With transition-state theory on optB88-vdW//r²SCAN+rVV10, we obtain for tricarbonyl(trimethylenemethane)ruthenium adsorbed on a full inhibitor layer of butyltrihydroxysilane (bound by Si(nBu)(OH)3 → SiC4H11O3* + H*; 2.8 per nm²), less one molecule per cell, on methylated amorphous SiO2 with 2.8 × 10¹⁴ Si-CH3/cm² and 1.4 × 10¹⁴ OH/cm² (SiOCH model) (1.45 nm² slab cell, gas phase at 10 Pa) (remark: not checked against measurements; one patch of a glass that a learned potential made; the slab may have a lower form; with estimated vibrations) a log10 θ_eq of the intact molecule at 250 °C, neglecting reactions of -4.9.